Calculated properties

P2TeO8 (C2/m) was studied in HSE06+D3, where its average O-site bond length (first coordination sphere) equals 1.525 Å.